## Nb2AuC (R-3m), Cd substituting for Au, 1 in 7
MACE-MPA-0 (machine-learned potential) results
ΔE_sub: 0.18 eV

## Ta3Nb3W2C4 (P3m1), Zr(Ta) (site 2 of 3), substitution level 1/12
r²SCAN+SOC results
ΔE_sub: 0.01 eV

## Sc6Sn2Si (P31m), Nb(Sc) (12-fold site), substitution level 1/18
DFT (r2SCAN) results
ΔE_sub: 0.57 eV

## Cd2Hg2STe3 (Pmm2), P(Te) (site 1 of 3), substitution level 1/12
DFT (PBEsol) results
ΔE_sub: 1.06 eV

## MAX-phase Ti2GaN, Nb(Ga), substitution level 1/8
optPBE-vdW results
remark: doubtful: it includes the strain energy of another functional's geometry
ΔE_sub: 1.40 eV

## CdSb2O6 (P-31m), Mo(Sb), substitution level 1/6
DFT-LDA results
remark: doubtful: it includes the strain energy of another functional's geometry
ΔE_sub: -0.86 eV

## Sr2Pt3Sn (R-3m), Ba(Sr), substitution level 1/8
DFT (r2SCAN) results
ΔE_sub: 0.39 eV

## GaAl2BAs4 (R3m), Si(Ga), substitution level 1/4
mBEEF results
remark: doubtful
ΔE_sub: 1.48 eV

## TiRuAl2 (F-43m), Sc(Ti), substitution level 1/16
LAK results
remark: doubtful: it includes the strain energy of another functional's geometry
ΔE_sub: 0.61 eV

## Ti3Sn (Pm-3m), Bi(Ti), substitution level 1/24
rVV10 results
remark: doubtful: it includes the strain energy of another functional's geometry
ΔE_sub: 1.07 eV

## FePd2Ni7 (P2/m), In substituting for Pd, 1 in 6
MACE-MPA-0 (machine-learned potential) results
ΔE_sub: -0.35 eV

## Hf3Co4Ge2Si2 (C2/m), Sc(Hf) (6-fold site), substitution level 1/9
MACE-MPA-0 (machine-learned potential) results
ΔE_sub: -0.23 eV